Simulation summary

Q: What does r2SCAN give for FeCo4Pd3Pt3Cu [Pm]?
A: The magnetic moment per atom is 1.14 μB per atom.